DFT results

According to r2SCAN, BaZn2(AsO4)2 [P21/c] has an electron m* (∥ b) of 0.44 m_e, a m_e* (11° from [10−1]) of 0.46 m_e and a m_e* (8° from [101]) of 0.47 m_e. At the r2SCAN level, Ag2TeO4 (silver tellurate) [C2/c] shows a m_e* at 6° from a of 0.31 m_e, a conduction-band effective mass at 6° from the normal to the (001) plane of 0.37 m_e and an electron m* (∥ b) of 0.39 m_e. At the r2SCAN level, Rb2CaCd2O4 [C2/m] shows a conduction-band effective mass at 20° from the normal to the (001) plane of 0.28 m_e, a m_e* at 20° from a of 0.62 m_e and an electron m* (∥ b) of 0.70 m_e. According to r2SCAN+rVV10, K3Bi3US8 [R-3m] has a m_e* in the ab plane of 6.4 m_e and an electron effective mass m_e* along the c direction of 22 m_e.